Calculated properties

formula  system  theory  remark  result
reaction Ir(acac)* → Ir(CH3C(O)CC(CH3)O)* + H* on Ir(211)  acac: acetylacetonate  RPBE//rev-vdW-DF2  -  activation barrier from the adsorbed reactant 0.56 eV
Al–acac bond scission (Al(acac)Cl2* → AlCl2* + acac*) over Al/Rh-terminated RhAl(110)  acac: acetylacetonate  rev-vdW-DF2  this method missed its lab check; DFT didn't follow the whole path  activation barrier from the adsorbed reactant 1.37 eV; energy of the transition state relative to the gas-phase reactant -0.28 eV
Rh(CO)2* → Rh(CO)* + CO* over the Si-terminated (011) facet of RhSi (MnP-type structure, b < a < c)  -  rev-vdW-DF2  this method missed its lab check  activation barrier from the adsorbed reactant 0.96 eV
Ta(CH3)2Cl(ads) → Ta(CH3)2(ads) + Cl(ads) on ε-TaN(10-11) (N termination)  -  rev-vdW-DF2  this method missed its lab check  activation barrier from the adsorbed reactant 0.25 eV
the reaction Al(CH3)2(Cp)* → Al(CH3)2* + (Cp)* on Al-terminated θ-CuAl2(001)  -  rev-vdW-DF2  this method missed its lab check; DFT didn't follow the whole path  activation barrier from the adsorbed reactant 0.17 eV; energy of the transition state relative to the gas-phase reactant -0.83 eV
the reaction Ru(acac)3* → Ru(acac)2* + acac* on Ru(10-11)  acac: acetylacetonate  r2SCAN+rVV10//rev-vdW-DF2  the same calculation in rev-vdW-DF2 missed its lab check; close to its periodic image, so may depend on the cell's size  activation barrier from the adsorbed reactant 0.67 eV
CH4_ads → CH3_ads + H_ads on aluminum-terminated RuAl(100)  -  rev-vdW-DF2  this method missed its lab check  activation barrier from the adsorbed reactant 1.49 eV; energy of the transition state relative to the gas-phase reactant 1.38 eV
the reaction CH3CH(CH3)NH2* → CH3C(CH3)NH2* + H* on Rh(111)  -  optB88-vdW//rev-vdW-DF2  the same calculation in rev-vdW-DF2 missed its lab check  activation barrier from the adsorbed reactant 0.89 eV; energy of the transition state relative to the gas-phase reactant -0.60 eV
SiCl3N(CH3)2(ads) → SiCl2N(CH3)2(ads) + Cl(ads) on Si-terminated tetragonal WSi2(112)  -  RPBE//rev-vdW-DF2  the reactant is unbound in this method, so this means little  activation barrier from the adsorbed reactant 0.81 eV
surface dissociation step AlCl3F* + * → AlCl2F* + Cl* on Al/Ir-terminated IrAl(110)  -  optB88-vdW//rev-vdW-DF2  the same calculation in rev-vdW-DF2 missed its lab check  activation barrier from the adsorbed reactant 0.59 eV
Co(CO)(NO)* dissociation into Co(CO)* and NO* on the Co/Si-terminated CoSi2(110) surface  -  r2SCAN+rVV10//rev-vdW-DF2  the same calculation in rev-vdW-DF2 missed its lab check  activation barrier from the adsorbed reactant 0.18 eV
bond scission of adsorbed CH2CHC that gives CHCHC* and H* on molybdenum (321)  -  RPBE//rev-vdW-DF2  -  activation barrier from the adsorbed reactant 0.62 eV
bond scission of adsorbed AlHCl that gives AlH* and Cl* on cobalt (0001)  -  rev-vdW-DF2  this method missed its lab check; the saddle is mainly another motion than the bond's breaking  activation barrier from the adsorbed reactant 0.00 eV
surface dissociation step CH2NH* + * → CH2N* + H* on Al/Sc-terminated Al3Sc(111)  -  RPBE//rev-vdW-DF2  -  activation barrier from the adsorbed reactant 1.39 eV; energy of the transition state relative to the gas-phase reactant 0.09 eV
decomposition of adsorbed SiH3OC(CH3)(CHC(CH3)(O)) to adsorbed SiH2OC(CH3)(CHC(CH3)(O)) and adsorbed H on the Ru/Si-terminated (110) face of RuSi in the CsCl structure  -  r2SCAN+rVV10//rev-vdW-DF2  the same calculation in rev-vdW-DF2 missed its lab check; a lower, chelated state may have been missed; it probably has a faster way to split  activation barrier from the adsorbed reactant 0.31 eV
reaction Ni(CO)* → Ni* + CO* on Ni/Si-terminated NiSi(111) precovered with 13.0 Si per nm²  supercell area of 1.16 nm²  RPBE//rev-vdW-DF2  only an estimate, as no saddle converged  activation barrier from the adsorbed reactant 1.61 eV; reverse activation barrier from the separately adsorbed products 0.46 eV; energy of the transition state less that on the clean surface, both relative to the gas 0.89 eV